Calculated properties

According to LDA on r2SCAN+rVV10 geometries, a shorted PbTiO3-based FeCAP (P4mm phase, (001) orientation) with Pt(001) electrodes (17 cation planes thick, ending in TiO2, fcc Pt strained to fit the film, abrupt single-domain model, with Nb in place of all the outermost cations at its top interface, at the bottom electrode) (remark: the same calculation in r2SCAN+rVV10 missed its lab check; a band edge may be pinned at the Fermi level; includes any change in the interface's bonding) has an electron barrier with polarization pointing away from the electrode minus that with it pointing toward the electrode of 0.34 eV.
According to RPBE on r2SCAN+rVV10 geometries, a wurtzite-phase AlN(0001) film with top and bottom CoSi2(110) electrodes shorted together (8-cation-layer film, CaF2-type CoSi2 strained to the film lattice, abrupt monodomain model) (remark: the same calculation in r2SCAN+rVV10 missed its lab check; includes any change in the interface's bonding) has an electron barrier with polarization pointing away from the electrode minus that with it pointing toward the electrode of -1.06 eV.
According to PBEsol with a finer k-mesh on r2SCAN+rVV10 geometries, a zero-bias junction of FE Hf0.5Zr0.5O2(001) (Pca2_1) with Ti-terminated TiN(111) on both sides (8 cation planes thick, ordered alloy, at -1% biaxial strain, rock-salt TiN strained to fit the film, abrupt single-domain model, polarization counted from cubic fluorite) (remark: the same calculation in r2SCAN+rVV10 missed its lab check; includes any change in the interface's bonding) has an electron barrier with polarization pointing away from the electrode minus that with it pointing toward the electrode of 0.07 eV.
According to PBEsol with a finer k-mesh on r2SCAN+rVV10 geometries, tetragonal (P4mm) PbZr0.5Ti0.5O3(001) sandwiched between SrO-terminated SrRuO3(001) electrodes under short-circuit conditions (17 cation planes thick, ending in (Zr,Ti)O2, ordered alloy, cubic perovskite SrRuO3 strained to fit the film, abrupt single-domain model) (remark: the same calculation in r2SCAN+rVV10 missed its lab check; sensitive to spin; a band edge is near the Fermi level in r2SCAN+rVV10, so carriers may spill into the film; includes any change in the interface's bonding) has an electron barrier with polarization pointing away from the electrode minus that with it pointing toward the electrode of 1.81 eV.
According to TASK on r2SCAN+rVV10 geometries, a wurtzite-phase Al0.67Sc0.33N(0001) layer between two aluminum (111) contacts held at the same potential (8 cation planes thick, ordered alloy with zigzag chains of the rarer cation, fcc Al strained to fit the film, abrupt single-domain model, with 1 N removed and 1 O added for each outermost cation at its top interface, at the top electrode) (remark: the same calculation in r2SCAN+rVV10 missed its lab check; an electrode reconstructed; carriers spilled into the film in r2SCAN+rVV10, so barriers and fields reflect a pinned band edge, not the interface; includes any change in the interface's bonding) has an electron barrier with polarization pointing away from the electrode minus that with it pointing toward the electrode of 1.38 eV.
At the PBEsol on r2SCAN+rVV10 geometries level, a polar orthorhombic Hf0.5Zr0.5O2(001) thin film (space group Pca2_1) with silicon-terminated CoSi2(001) top and bottom electrodes shorted together (8 cation planes thick, ordered alloy, fluorite-type CoSi2 strained to fit the film, abrupt single-domain model, polarization counted from cubic fluorite, with 1 O removed for each outermost cation at its top interface, at the top electrode) (remark: the same calculation in r2SCAN+rVV10 missed its lab check; the electrode is strained by up to 5.1%; includes any change in the interface's bonding) shows an electron barrier with polarization pointing away from the electrode minus that with it pointing toward the electrode of 0.92 eV.
At the PBEsol on r2SCAN+rVV10 geometries level, tetragonal (P4mm) BaTiO3(001) sandwiched between SrO-terminated SrRuO3(001) electrodes under short-circuit conditions (thickness 17 cation planes, terminated by TiO2, in-plane biaxial strain -3%, SrRuO3 in the cubic perovskite structure strained to match the ferroelectric, abrupt junctions, single-domain state) (remark: the same calculation in r2SCAN+rVV10 missed its lab check; sensitive to spin; carriers spilled into the film in r2SCAN+rVV10, so barriers and fields reflect a pinned band edge, not the interface; includes any change in the interface's bonding) shows an electron barrier with polarization pointing away from the electrode minus that with it pointing toward the electrode of 1.30 eV.
According to PBEsol with a finer k-mesh on r2SCAN+rVV10 geometries, a zero-bias junction of FE ZrO2(111) (Pca2_1) with W-terminated WN(0001) on both sides (6 cation layers thick, NiAs-type WN strained to match the film, abrupt interfaces, single domain, polarization referenced to cubic fluorite) (remark: the same calculation in r2SCAN+rVV10 missed its lab check; includes any change in the interface's bonding) has an electron barrier with polarization pointing away from the electrode minus that with it pointing toward the electrode of -0.53 eV.
According to LDA on r2SCAN+rVV10 geometries, a polar Pca2_1 Hf0.5Zr0.5O2(001) slab between the (110) faces of two molybdenum electrodes shorted together (8 cation planes thick, ordered alloy, bcc Mo strained to fit the film, abrupt single-domain model, polarization counted from cubic fluorite, with 1/2 H added for each outermost cation at its top interface, at the top electrode) (remark: the same calculation in r2SCAN+rVV10 missed its lab check; includes any change in the interface's bonding) has an electron barrier with polarization pointing away from the electrode minus that with it pointing toward the electrode of -0.23 eV.
According to TASK on r2SCAN+rVV10 geometries, a polar Pca2_1 Hf0.5Zr0.5O2(111) slab between the (0001) faces of two ruthenium electrodes shorted together (6 cation planes thick, ordered alloy, hcp Ru strained to fit the film, abrupt single-domain model, polarization counted from cubic fluorite, with 1/2 O removed and 1/2 F added for each outermost cation at its top interface, at the top electrode) (remark: the same calculation in r2SCAN+rVV10 missed its lab check; includes any change in the interface's bonding) has an electron barrier with polarization pointing away from the electrode minus that with it pointing toward the electrode of -0.32 eV.
At the PBEsol with a finer k-mesh on r2SCAN+rVV10 geometries level, a capacitor at V = 0 (film: wurtzite Al0.75Y0.25N (0001), both electrodes: NbN (111) with N termination) (monodomain ordered-alloy ferroelectric (zigzag minority-cation chains) 8 cation layers thick, B1 NbN constrained to its in-plane lattice, abrupt interfaces) (remark: the same calculation in r2SCAN+rVV10 missed its lab check; the electrode is strained by up to 7.4%; an electrode reconstructed; includes any change in the interface's bonding) shows an electron barrier with polarization pointing away from the electrode minus that with it pointing toward the electrode of 0.29 eV.
According to spin-polarized r2SCAN+rVV10 on geometries relaxed without spin, a shorted capacitor of wurtzite AlN (0001) between Cr(110) electrodes (8 cation planes thick, bcc Cr strained to fit the film, abrupt single-domain model) (remark: the same calculation in r2SCAN+rVV10 missed its lab check; includes any change in the interface's bonding) has an electron barrier with polarization pointing away from the electrode minus that with it pointing toward the electrode of -0.88 eV.
According to RPBE on r2SCAN+rVV10 geometries, a wurtzite-structured GaN(0001) thin film with rhenium (0001) top and bottom electrodes shorted together (8 cation planes thick, hcp Re strained to fit the film, abrupt single-domain model) (remark: the same calculation in r2SCAN+rVV10 missed its lab check; a band edge may be pinned at the Fermi level; includes any change in the interface's bonding) has an electron barrier with polarization pointing away from the electrode minus that with it pointing toward the electrode of -0.89 eV.
According to LDA on r2SCAN+rVV10 geometries, a capacitor at V = 0 (film: wurtzite Al0.67Sc0.33N (0001), both electrodes: VN (111) with N termination) (monodomain ordered-alloy ferroelectric (zigzag minority-cation chains) 8 cation layers thick, B1 VN constrained to its in-plane lattice, abrupt interfaces) (remark: the same calculation in r2SCAN+rVV10 missed its lab check; an electrode reconstructed; sensitive to spin; includes any change in the interface's bonding) has an electron barrier with polarization pointing away from the electrode minus that with it pointing toward the electrode of 0.04 eV.
According to PBEsol with a finer k-mesh on r2SCAN+rVV10 geometries, a shorted capacitor of tetragonal (P4mm) BaTiO3 (001) between Pt(001) electrodes (17 cation planes thick, ending in BaO, at -2% biaxial strain, fcc Pt strained to fit the film, abrupt single-domain model) (remark: the same calculation in r2SCAN+rVV10 missed its lab check; a band edge may be pinned at the Fermi level; includes any change in the interface's bonding) has an electron barrier with polarization pointing away from the electrode minus that with it pointing toward the electrode of -0.47 eV.
At the TASK on r2SCAN+rVV10 geometries level, a zero-bias junction of FE ZrO2(001) (Pca2_1) with Mo-terminated MoN(0001) on both sides (8 cation layers thick, NiAs-type MoN strained to match the film, abrupt interfaces, single domain, polarization referenced to cubic fluorite) (remark: the same calculation in r2SCAN+rVV10 missed its lab check; the electrode is strained by up to 7.6%; includes any change in the interface's bonding) shows an electron barrier with polarization pointing away from the electrode minus that with it pointing toward the electrode of -0.76 eV.
At the spin-polarized r2SCAN+rVV10 on geometries relaxed without spin level, a zero-bias junction of FE HfO2(001) (Pca2_1) with Mo-terminated MoN(0001) on both sides (8 cation layers thick, NiAs-type MoN strained to match the film, abrupt interfaces, single domain, polarization referenced to cubic fluorite) (remark: the same calculation in r2SCAN+rVV10 missed its lab check; the electrode is strained by up to 5.7%; includes any change in the interface's bonding) shows an electron barrier with polarization pointing away from the electrode minus that with it pointing toward the electrode of -0.46 eV.
At the RPBE on r2SCAN+rVV10 geometries level, a polar Pca2_1 Hf0.5Zr0.5O2(001) slab between the (110) faces of two tungsten electrodes shorted together (single-domain cation-ordered film of 8 cation layers, sharp interfaces, bcc W electrodes strained to the film lattice, P relative to cubic fluorite) (remark: the same calculation in r2SCAN+rVV10 missed its lab check; includes any change in the interface's bonding) shows an electron barrier with polarization pointing away from the electrode minus that with it pointing toward the electrode of -0.25 eV.
According to RPBE on r2SCAN+rVV10 geometries, a (001) slab of HfO2 in the polar orthorhombic Pca2_1 phase between the NiO2 faces of shorted LaNiO3(001) electrodes (8 cation planes thick, cubic perovskite LaNiO3 strained to fit the film, abrupt single-domain model, polarization counted from cubic fluorite) (remark: the same calculation in r2SCAN+rVV10 missed its lab check; the electrode is strained by up to 6.6%; an electrode reconstructed; a band edge is near the Fermi level in r2SCAN+rVV10, so carriers may spill into the film; includes any change in the interface's bonding) has an electron barrier with polarization pointing away from the electrode minus that with it pointing toward the electrode of 0.25 eV.
According to TASK on r2SCAN+rVV10 geometries, a wurtzite-phase AlN(0001) layer between two aluminum (111) contacts held at the same potential (single-domain film of 6 cation layers, abrupt interfaces, fcc-Al coherently strained to the film) (remark: the same calculation in r2SCAN+rVV10 missed its lab check; the film is so thin that its interfaces distort its middle; an electrode reconstructed; includes any change in the interface's bonding) has an electron barrier with polarization pointing away from the electrode minus that with it pointing toward the electrode of -0.15 eV.
According to TASK on r2SCAN+rVV10 geometries, a zero-bias junction of FE HfO2(001) (Pca2_1) with B-terminated ZrB2(0001) on both sides (8 cation layers thick, AlB2-type ZrB2 strained to match the film, abrupt interfaces, single domain, polarization referenced to cubic fluorite) (remark: the same calculation in r2SCAN+rVV10 missed its lab check; includes any change in the interface's bonding) has an electron barrier with polarization pointing away from the electrode minus that with it pointing toward the electrode of -0.83 eV.
At the RPBE on r2SCAN+rVV10 geometries level, a shorted capacitor of polar (Pca21) ZrO2 (001) between W(110) electrodes (6 cation planes thick, bcc W strained to fit the film, abrupt single-domain model, polarization counted from cubic fluorite) (remark: the same calculation in r2SCAN+rVV10 missed its lab check; the film is so thin that its interfaces distort its middle; includes any change in the interface's bonding) shows an electron barrier with polarization pointing away from the electrode minus that with it pointing toward the electrode of -0.15 eV.
At the PBEsol on r2SCAN+rVV10 geometries level, a shorted capacitor of tetragonal (P4mm) PbTiO3 (001) between SrO-ended SrRuO3(001) electrodes (17 cation planes thick, ending in TiO2, at -2% biaxial strain, cubic perovskite SrRuO3 strained to fit the film, abrupt single-domain model) (remark: the same calculation in r2SCAN+rVV10 missed its lab check; sensitive to spin; carriers spilled into the film in r2SCAN+rVV10, so barriers and fields reflect a pinned band edge, not the interface; includes any change in the interface's bonding) shows an electron barrier with polarization pointing away from the electrode minus that with it pointing toward the electrode of 1.91 eV.
According to TASK on r2SCAN+rVV10 geometries, a shorted capacitor of wurtzite Al0.67Sc0.33N (0001) between Ti-ended TiN(111) electrodes (8 cation planes thick, ordered alloy with zigzag chains of the rarer cation, rock-salt TiN strained to fit the film, abrupt single-domain model, with 2/3 N added for each outermost cation at its top interface, at the top electrode) (remark: the same calculation in r2SCAN+rVV10 missed its lab check; the electrode is strained by up to 5.6%; an electrode reconstructed; includes any change in the interface's bonding) has an electron barrier with polarization pointing away from the electrode minus that with it pointing toward the electrode of 0.10 eV.